Simulation summary

Task: estimate the r2SCAN result for an In atom (bonded to 5 O; to 6 O without the defect; 2.37 Å from the defect) at an O vacancy (charge 0; the missing O was bonded to 1 In, 2 Ga and 1 Zn; nearest metals Ga at 1.5 Å, Ga at 1.7 Å, Zn at 2.2 Å, In at 2.4 Å and Ga at 3.5 Å) in amorphous InGaZnO4 (a-InGaZnO4) (remark: not checked against measurements; a learned potential made the glass; with the core hole its sign may differ).
Answer: initial-state In 1s binding-energy shift (relative to its element's mean in the defect-free film) 0.37 eV and initial-state In 1s binding-energy shift (relative to the same atom without the defect) 0.35 eV